Calculated properties

formula, space group, system, functional, calculated energy band gap [eV]
Zr3W, #71, with the lattice vectors of Ta3W, r2SCAN+D3(BJ)-ATM, 0.00